First-principles data

formula & space group & functional & result \\
\hline
MgIn$_{2}$SnTe$_{4}$ & I$\bar{4}$2m & r2SCAN+rVV10 & volume per atom 31.9 Å3/atom \\
Pt$_{2}$TeSe$_{4}$ & P$\bar{1}$ & r2SCAN+rVV10 & calculated density 8.20 g/cm³; decomposition energy (negative if stable) 23 meV per atom; cohesive energy (E$_{coh}$) 4.01 eV atom⁻¹ \\
VSe$_{2}$ & P$\bar{3}$m1 & LDA & elastic shear modulus 36 GPa; modulus of elasticity 89 GPa \\
Sr$_{4}$O$_{3}$ & C2/m & r²SCAN & volume per atom 21.9 Å3/atom \\